Computed values

α-cristobalite SiO2(101) surface with 4.9 single silanol groups/nm², reaction O-H* + SiMe(NMe2)3 → O-SiMe(NMe2)2* + HNMe2 (first ligand exchange), 1.63 nm² cell by RPBE//r2SCAN+rVV10 (remark: r2SCAN+rVV10 missed its lab check on barriers) => largest minimum-to-saddle energy rise 0.94 eV, TS energy relative to isolated reactants 1.08 eV, Eb,rev (largest rise from a minimum to a transition state) 1.50 eV, effective activation barrier E_eff (maximum height of any state above any preceding state, desorption included) 1.08 eV